DFT results

Within r2SCAN+rVV10, I4/mmm In(001) on I4/mmm TiAl3(101), fit 4 is found to have an ideal work of separation of 2.24 J/m2, a shortest interfacial contact distance of 2.76 Å and a ΔΦ (In relative to TiAl₃) of -0.350 eV.
ZnSSe (Se fraction 0.6875)/ZnSeTe (Te fraction 0.0625) (substrate: GaAs(001)) was studied in HSE06 + SOC, where its conduction-band offset (ZnSe₀.₉₃₇₅Te₀.₀₆₂₅ minus ZnS₀.₃₁₂₅Se₀.₆₈₇₅) equals -0.0310 eV, its valence-band offset (ZnS₀.₃₁₂₅Se₀.₆₈₇₅ minus ZnSe₀.₉₃₇₅Te₀.₀₆₂₅) equals -0.244 eV, its calculated energy gap of ZnS₀.₃₁₂₅Se₀.₆₈₇₅ equals 2.45 eV and its calculated energy gap of ZnSe₀.₉₃₇₅Te₀.₀₆₂₅ equals 2.18 eV.
Within r2SCAN+rVV10, P63/mmc Mg(10-10) on C2/m As2Te3(100) is found to have a shortest interfacial contact distance of 2.58 Å and a potential step due to the interface dipole of -0.689 eV.
Within r2SCAN+rVV10, Sb₂S₃(100) (Pnma)/YCrO₃(001) (Pnma) is found to have an ideal work of separation of 0.776 J/m2, a shortest interfacial contact distance of 2.19 Å and a potential step due to the interface dipole of 0.0837 eV.
Cmcm ScGe(010) on F-43m GaAs(110) was studied in r2SCAN+rVV10 (remark: this method failed a lab check: work of separation), where its ideal work of separation equals 1.41 J/m2.
a CsO(010) (Immm)/MoSe₂(0001) (P6₃/mmc) heterostructure was studied in r2SCAN+rVV10 with HSE06 band edges, where its valence-band offset (CsO minus MoSe₂) equals 0.354 eV and its conduction-band offset (CsO minus MoSe₂) equals 2.18 eV.
Within r2SCAN+rVV10, SrH₂(100) (Pnma)/CaH₂(001) (Pnma) is found to have an ideal work of separation of 0.722 J/m2, a shortest interfacial contact distance of 2.21 Å and a potential step due to the interface dipole of 1.06 eV.
Cmcm ZrSi2(021) on R-3m BaTiF6(11-20), fit 3 was studied in r2SCAN+rVV10 with HSE06 band edges (remark: this method failed a lab check: a barrier's change between two metals on one substrate), where its ΦBn equals 0.586 eV and its ΦBp equals 6.05 eV.
Fm-3m Pb(111) on P63/mmc InSe(0001) was studied in r2SCAN+rVV10 with HSE06 band edges (remark: this method failed a lab check: a barrier's change between two metals on one substrate), where its ΦBn equals -0.322 eV and its ΦBp equals 1.44 eV.
Within r2SCAN+rVV10, Sn(101) (I4₁/amd)/ScS(100) (Fm3̄m) is found to have an ideal work of separation of 0.943 J/m2, a shortest interfacial contact distance of 2.96 Å and a ΔΦ (Sn relative to ScS) of 1.35 eV.
Within r2SCAN+rVV10, Mg₂NF(001) (I4₁/amd)/Sr₂NI(0001) (R3̄m) is found to have an ideal work of separation of 0.189 J/m2, a shortest interfacial contact distance of 3.16 Å and a potential step due to the interface dipole of 0.244 eV.
A (100)-oriented surface of cubic Al₇Cu₁₆Zr₆ (space group No. 225) was studied in DFT (r2SCAN), where its specific surface energy equals 1.9 J/m2.